Within HSE06 on r2SCAN+rVV10 geometries, a substrate-free HfO2 film with a thickness of 8 cation layers, cut parallel to the (011) plane of the polar Pca21 crystal (polar axis c, at +1.5% biaxial strain, with 1 × (OH⁻ added on the positive face and H⁺ added on the negative face) per 38 Å² cell) (remark: not checked against measurements; sensitive to the arrangement of H) is found to have a vacuum level offset ΔE_vac (positive polar face minus negative polar face) of 1.75 eV and a ΔIP vs. bare film (bulk VBM reference, mean of both surfaces) of 0.53 eV.